Simulation summary

SnGeBi4Te8 (space group C2/m), sheet, 2 layers | HSE06@PBE | calculated energy band gap: 0.95 eV
Li2Au5 (space group C2/m, #12), (1 0 0)-oriented surface, 9.4 Å film | PW91 (remark: doubtful) | D(E) averaged from about 0.2 eV below to about 0.2 eV above EF: 0.263 states/eV per atom
MnSn2 (space group I4/mcm), (101) surface, 10.3 Å film | PBEsol | surface formation energy: 0.97 J m⁻²
Zn3SSe2 (space group P3m1, #156), (11-20)-oriented surface, 6.0 Å film | PBEsol | E_vac − E_VBM: 5.86 eV
ordered Ge0.25Si0.75O2 (space group P2/m, #10) | LDA | calculated widest DOS gap near the Fermi level EF: 4.199 eV | calculated energy gap between occupied and unoccupied states: 4.199 eV
ordered GeS0.5Te0.25Se0.25 (space group Pc, #7) | rev-vdW-DF2 | volume: 23.6 Å3/atom
Ba2P (space group R-3m, #166), (10-11)-oriented surface, 3.9 Å film | MS2 | electron work function: 2.43 eV
Hf3ZrSe8 (space group C2/m) | PET-OMat-S+D3(BJ) (machine-learned potential) | volume: 24.3 Å3/atom
ordered Ge0.5Si2.5N4 (space group R-3m, #166) | r2SCAN | unit-cell edge length a: 5.519 angstrom | c lattice constant: 13.58 angstrom
In3Al2NAs4 (space group Cm, #8), Pb replacing Al (site 2 of 2), 1 in 6 | PBEsol (remark: doubtful) | total spin moment per cell: 0.328 Bohr magnetons | maximum spin magnetic moment on a single atom: 0.033 Bohr magnetons
zinc-blende AlAs (space group F-43m), Si substituting for Al, 1 in 16 | HSEsol (remark: doubtful) | total spin moment per cell: 0.000 Bohr magnetons | maximum spin magnetic moment on a single atom: 0.000 Bohr magnetons
MoTe2 (space group Pa-3), (001) surface, 6.8 Å film | PET-OMat-S (machine-learned potential) (remark: doubtful: the cells may differ in a second way, such as a distortion that only some of them made, so their differences needn't come from the stated change) | surface formation energy: -0.35 J m⁻²